First-principles data

Ni₂SnSe₂S (C2/m) was studied in rev-vdW-DF2 (remark: doubtful: it includes the strain energy of another functional's geometry), where its energy of mixing ΔE_mix (reference states: SnNi₂Se₃ and SnNi₂S₃, both in space group P3̄m1) equals 6.438 meV/atom.